formula & symmetry & system & method & remark & result \\
\hline
BaAgSF & P4/nmm, no. 129 & Ni_Ag, at the defect's most favorable μ limit & r²SCAN with HSE06 band edges & further charges may be stable & ΔHf (EF = E_VBM + Eg/2) 0.76 eV \\
YMgInS4 & Imma, no. 74 & Zn_In & r²SCAN with HSE06 band edges & - & unpaired electron count at charge +1 0.00; unpaired electron count at charge 0 1; unpaired electron count at charge -1 0.00 \\
Ba3FeO5 & Pnma, no. 62 & - & r²SCAN+U & - & E above hull 22 meV per atom; density ρ 5.76 g/cm³ \\
Hf2N & Pnnm & (110) surface, ending in Hf over Hf and 2 N & r²SCAN & - & E_surf 2.4 J/m2 \\
(WxNi1−x)2B (x = 0.25) & I4/mcm, no. 140 & random solid solution & r²SCAN & - & average volume per atom 10 Å^3/atom \\
Bi2RuO6 (20-1) surface & C2/m, no. 12 & terminated by O over O, O and RuO, from the bulk band edges & r²SCAN & - & ionization potential 6.0 eV \\
SrMgSn (101) surface & Pnma, no. 62 & terminated by SrSn over Sr & r²SCAN & - & E_surf 0.7 J/m2 \\
rhodium(III) fluoride & R-3c, no. 167 & - & r²SCAN with HSE06 band edges & - & n-type Fermi-level limit below the conduction band edge -0.73 eV \\
Ta9VO25 & I-4 & V vacancy & HSE & further charges may be stable & transition level ε(−1/−5) measured from the VBM 2.51 eV; transition level ε(−1/−5) measured down from the CBM 1.54 eV \\
wurtzite GaN & P63mc & Sc on Ga's site next to a vacancy of Ga & HSE & Sc_Ga–v_Ga can rearrange into a lower defect & transition level ε(+1/0) measured from the VBM 0.57 eV; transition level ε(+1/0) measured down from the CBM 2.63 eV; transition level ε(0/−1) measured from the VBM 1.32 eV; transition level ε(0/−1) measured down from the CBM 1.88 eV; transition level ε(−1/−2) measured from the VBM 1.81 eV; transition level ε(−1/−2) measured down from the CBM 1.38 eV \\
Y4GeTe4 & C2/m, no. 12 & F_Te, lattice site 4i, frac. coords [0.4, 0, 0.6] & r²SCAN+rVV10 with HSE06 band edges & - & transition level ε(+1/0) measured from the VBM 0.17 eV; transition level ε(+1/0) measured down from the CBM 0.01 eV \\
alpha-germanium(II) telluride & - & In_Ge, at the defect's most favorable μ limit & r²SCAN+rVV10 with HSE06 band edges & further charges may be stable & ΔEf(q = 0) with the Fermi energy at the VBM 0.84 eV; ΔEf(q = -1) with the Fermi energy at the VBM 0.94 eV \\
tetragonal copper cadmium germanium selenide & - & H_i, at the defect's most favorable μ limit & r²SCAN with HSE06 band edges & - & ΔEf(q = +1) with the Fermi energy at the VBM 1.09 eV; ΔEf(q = 0) with the Fermi energy at the VBM 1.93 eV; ΔEf(q = -1) with the Fermi energy at the VBM 3.23 eV \\
BaGaGe (10-10) surface & P63/mmc, no. 194 & terminated by 0.5 Ba (out of 2 Ba) over Ga (out of GaGe), Ge (out of GaGe), 1.5 Ba (out of 2 Ba) and GaGe & r²SCAN & - & average surface stress (fxx + fyy)/2 (positive in tension) 0.9 N/m \\
Sr2Bi2O7 & Imma, no. 74 & La_Sr, Wyckoff position 4a at (0, 0, 0), chemical potentials set by the host's decomposition phases & r²SCAN with HSE06 band edges & further charges may be stable; Its formation energy is below zero at every Fermi level, so either the crystal takes up this defect in bulk, or a competing phase that would limit it isn't listed & ΔEf(q = +1) with the Fermi energy at the VBM -2.00 eV; ΔEf(q = 0) with the Fermi energy at the VBM -0.35 eV \\
Mg2SnSiAs4 (110) surface & I-4, no. 82 & terminated by As over MgSn, from the bulk band edges & HSE & - & ionization potential 5.5 eV \\
Ag2Al2Se3S & C2, no. 5 & V_S & r²SCAN with HSE06 band edges & - & transition level ε(+2/0) measured from the VBM 0.73 eV; transition level ε(+2/0) measured down from the CBM 1.77 eV; transition level ε(0/−1) measured from the VBM 2.23 eV; transition level ε(0/−1) measured down from the CBM 0.27 eV \\
trimagnesium diborate & Pnnm, no. 58 & Be_B & r²SCAN with HSE06 band edges & - & full width at half maximum of the emission band at room temperature for electron capture at charge 0 0.86 eV \\
2H-AgInO2 & P63/mmc & (11-20) surface, ending in AgInO2 over AgInO2, from the bulk band edges & HSE & - & electron affinity χ 4.1 eV \\
PrNi4B & P6/mmm & neutral B vacancy, B-rich & r²SCAN & - & ΔEf 1.4 eV \\
AuSbTe (010) surface & C2/c, no. 15 & terminated by AuSb over Te, from the bulk band edges & r²SCAN+rVV10 & - & electron affinity χ 4.6 eV \\
M'-type lutetium orthotantalate & - & Zr_Lu & r²SCAN with HSE06 band edges & - & spectral width of the emission at room temperature (h⁺ capture, initial q = 0) 0.64 eV \\
211 MAX phase chromium aluminium carbide & - & isolated Ni impurity & r²SCAN & it replaces Al; with a chemical potential of -0.51 eV for the replaced atom & ΔH_sol (elemental solute reference) 0.39 eV \\
ordered Hf0.5Zr0.5O2 & Cmmm, no. 65 & Ta_Zr & HSE & - & 0–0 transition energy for hole capture starting from charge state 0 4.42 eV; Franck-Condon shift dFC for capture of a hole by a center of charge 0 1.17 eV; average vibrational quantum for hole capture by a center of charge 0 81 meV; lower-bound Huang-Rhys factor for capture of a hole by the defect with charge 0 14.4; classical nonradiative hole-trapping barrier (defect charge 0 before capture) 2.25 eV; luminescence band maximum for radiative capture of a hole by the defect with charge 0 3.24 eV \\